{"formula": "m-HfO2", "case": "lutetium–carbon complex (LuHf–CO), charge +2, at a 3-fold site of O, C1 symmetry", "xc": "r²SCAN", "bond length C-O (the shortest at the defect) [Å]": 1.373, "net spin moment [μB]": 1}
{"formula": "substitutional P at a Si dangling-bond site back-bonded to three N atoms near the SiO2/Si3N4 interface", "case": "6.8 Å into the amorphous Si3N4 from interface 1", "xc": "HSE", "remark": "one site in one model", "net spin moment (charge state -1) [μB]": 1, "length of the P atom's shortest bond, to N (charge state -1) [Å]": 1.748, "intrinsic atomic orbital (IAO) charge of the P atom (charge state -1) [e]": 0.64, "largest Hirshfeld spin of one atom, on P (charge state -1) [μB]": 0.52}
{"formula": "chlorine transfer from adsorbed SiBr3Cl to the Si-terminated TiSi(210) surface (b < c < a setting) to form adsorbed SiBr3", "xc": "RPBE//rev-vdW-DF2", "remark": "the path may rise further; only an estimate, as no saddle converged", "energy of the transition state relative to the gas-phase reactant [eV]": 0.51}
{"formula": "P21/c Hf0.5Zr0.5O2", "case": "stress-free, one quasi-random Hf16Zr16O64 cell", "xc": "GGA-PBEsol", "remark": "not checked against measurements", "energy relative to the polar Pca21 phase [meV per formula unit]": -56.4}
{"formula": "amorphous Ga-Zn-O with Ga:Zn = 5:1", "case": "O atom (bonded to 3 Ga at 1.86 to 1.92 Å) (the 3rd highest in coupling of 3 such), defect-free, quenched sample 2", "xc": "LAK on r²SCAN geometries", "remark": "such values missed their lab check; a learned potential made the glass", "quadrupole coupling C_Q of ¹⁷O [MHz]": 4.73}
{"formula": "(101) face of alpha-cristobalite SiO2 carrying 4.9 hydroxyls per square nanometre as single silanols", "case": "C atom (in C4H12NO3Si; bonded to 3 H and N; one of 2 alike) of the adsorbed product of the step O-SiMe2(NMe2)* + O3 → O-SiMe(NMe2)(CH2-OOOH)* (earlier: SiMe2(NMe2)2 binds at O-H and loses NMe2 as HNMe2), coverage 0.61 per nm²", "xc": "HSE06 ΔSCF on r²SCAN+rVV10 geometries", "remark": "not checked against measurements; the product may have lower forms", "core-level C 1s binding-energy shift (relative to C bonded to 3 H and N in gaseous SiMe2(NMe2)2) [eV]": 0.20}
{"formula": "ZrRhGa", "sg": "P-62m", "case": "r2SCAN structure", "xc": "r²SCAN + Boltzmann transport with a constant mean free path", "remark": "not checked against measurements", "transverse orbital magnetoresistance Δρ/ρ (averaged over three axes, with field times mean free path at 100 T nm) [%]": 1.5, "transverse orbital magnetoresistance Δρ/ρ (averaged over three axes, with field times mean free path at 1000 T nm) [%]": 43, "longitudinal orbital magnetoresistance Δρ/ρ (averaged over three axes, with field times mean free path at 100 T nm) [%]": 0.52, "longitudinal orbital magnetoresistance Δρ/ρ (averaged over three axes, with field times mean free path at 1000 T nm) [%]": 13}
{"formula": "a-Al2O3 with an OH site density of 7.2 sites/nm²", "case": "reaction O-H* + MoF6 → O-MoF5* + HF at a full inhibitor layer of acetic acid (bound by AcOH + OH* → C2H3O2* + H2O; 5.4 per nm²), less one molecule per cell,, 1.11 nm² cell", "xc": "r²SCAN+rVV10", "remark": "one patch of a glass that a learned potential made; the reference layer relaxed to a lower form; the slab has a lower form", "reacting H-F distance at the transition state [Å]": 1.10, "reacting Mo-O distance at the transition state [Å]": 2.16, "reacting O-H distance at the transition state [Å]": 1.28, "reacting Mo-F distance at the transition state [Å]": 2.23}